First-principles data

formula	case	method	result
gaseous SeO2F2⁺	doublet, cation of: difluorodioxoselenium	ωB97X-D3(BJ)	smallest selenium–oxygen internuclear separation (central atom to ligand) 1.554 Å; longest Se–O distance from the central atom to a ligand 1.709 Å; Se(center)–F(ligand) distance 1.645 Å; ∠F–Se–F 98 degrees; minimum F-Se-O angle 103 degrees; max. bond angle F-Se-O 118 degrees
gaseous SeO2(OH)2⁺	doublet, cation of: dihydroxodioxoselenium	ωB97X-D3(BJ)	smallest selenium–oxygen internuclear separation (central atom to ligand) 1.569 Å; longest Se–O distance from the central atom to a ligand 1.716 Å; smallest O–Se–O bond angle 95 degrees; θ_max(O–Se–O) 120 degrees